DFT results

compound	symmetry	theory	hyperbolic window width [eV]	interband ε2 averaged over 800–2500 nm
YSc₂Pt₂In₃	Amm2	DFT-r2SCAN	0.00	38
MgPt₄CuGa₂	R3̄m	DFT-r2SCAN	0.00	16
tetragonal W₅Si₃	-	DFT-r2SCAN	0.00	55
ScW5Mo6	Immm	DFT-r2SCAN	0.00	40
La₂MgRh₃Sn₄	P4̄m2	DFT-r2SCAN	0.00	31
Zr₄NiSi	I422	DFT-r2SCAN	0.00	52
Ba₄Ag₂N	I4/mmm	DFT-r2SCAN	0.07	16
Y₃Sb₂S	Immm	r²SCAN+rVV10	0.00	3.6
Zr₂PdAu	P4/mmm	DFT-r2SCAN	0.00	35
Y₅Pd₄Cu	P4/mmm	DFT-r2SCAN	0.00	13
CaSc₃	P6̄m2	DFT-r2SCAN	0.00	32
Sc₄MgSnC₂	P6̄m2	DFT-r2SCAN	0.00	31
LaYAuZn	P4mm	DFT-r2SCAN	0.00	42
Hf₄InSn	Cmmm	DFT-r2SCAN	0.00	27
Li4Rh2TlIn	P-4m2	DFT-r2SCAN	0.00	30
Ca₂PdIn	R3m	r²SCAN+rVV10	0.04	34
La₄Y₃ScTe₈	R3̄m	r²SCAN+rVV10	0.00	4.1
ScAuZn	Immm	DFT-r2SCAN	0.00	37
Ca₂AgSn₈	P4/mmm	DFT-r2SCAN	0.00	77
BaCaCuAl	R3m	r²SCAN+rVV10	0.00	34
SrSn₆Bi₂	C2/m	r²SCAN+rVV10	0.00	57
Sr₂Ni₂Zn	C2/c	DFT-r2SCAN	0.00	32
Ni₃P₂	C2/m	DFT-r2SCAN	0.00	33
AcMg₆In₂	P4/mmm	DFT-r2SCAN	0.00	50
Sc₅Hf₃N₈	R3̄m	DFT-r2SCAN	0.00	0.85
CaCu10Ag	Pmmm	DFT-r2SCAN	0.00	31
LaSnSi	Cmcm	DFT-r2SCAN	0.00	26
SrBiO3	R-3c	DFT-r2SCAN	0.00	0.06
YGeS	I4/mmm	DFT-r2SCAN	0.82	7.6
Ba₃InAlSn₂	Imm2	DFT-r2SCAN	0.19	9.9
SrAu₉Sn₂	R3̄m	DFT-r2SCAN	0.00	50
Sc₄PtZn₃	Pmmm	DFT-r2SCAN	0.00	26